PtAg15 (P-6m2)
functional: r²SCAN
ΔHf: -0.01 eV atom⁻¹

SiH2Se (Pnna)
functional: r2SCAN+rVV10
ΔHf: -0.20 eV atom⁻¹

C4H8CuN2O4 (P21/c, no. 14)
functional: r2SCAN+rVV10
ΔHf: -0.59 eV atom⁻¹

RhPd9Pt2 (P4/mmm, no. 123)
functional: r²SCAN
ΔHf: 0.01 eV atom⁻¹